Calculated properties

crystal & space group & system & theory & formation energy [eV per atom] \\
\hline
Ni$_2$HfO$_4$ & P4/nmm & - & r2SCAN+U & -2.13 \\
Ni$_2$MoO$_6$ & P$\bar{3}$ & - & r2SCAN+U & -1.38 \\
SrFeSi2O6 & I4/m & - & r2SCAN+U & -2.88 \\
CaCd$_7$Al$_4$As$_4$S$_8$ & R3m & - & r2SCAN+rVV10 & -0.85 \\
Ni$_2$O(SO$_4$) & I4$_1$/amd & - & DFT-HSE06 & -1.43 \\
LiO2 & Fdd2 & no spin & DFT-r2SCAN & -0.96 \\
Fe2Ni3Si3 & Cmcm & - & DFT-r2SCAN & -0.39 \\
PbTiO$_4$ & P2/c & - & r2SCAN+rVV10 & -2.20 \\
AlTa$_3$N$_6$ & Cm & - & DFT-r2SCAN & -1.23 \\
Ba$_2$AgAu$_6$ & P31m & - & DFT-r2SCAN & -0.54 \\
ordered Rb$_{0.75}$K$_{0.25}$AlF$_4$ & P$\bar{4}$ & - & DFT-r2SCAN & -3.58 \\
Sr3YScAs4 & P21/m & - & DFT-r2SCAN & -1.48 \\